First-principles data

* Mo6Fe3PtN2 (P21): r2SCAN site moments (Pt) 0.10 μB